formula  symmetry  theory  result
C5H4CoNO3P  P21/c  r2SCAN+rVV10 shifted to the HSE06 gap  long-wavelength limit of the optical refractive index n∞ 1.74; high-frequency dielectric constant ε∞ 3.03; refractive index at 589 nm 1.77; birefringence Δn at long wavelengths 0.228; double refraction for 589 nm light 0.249; Abbe value 32
KTP-type KCr(PO4)F  -  r2SCAN+U shifted to the HSE06 gap  index of refraction for a-polarized light (589 nm) 1.66; real part of the refractive index for E ∥ b at 589 nm 1.66; refractive index nc at 589 nm 1.67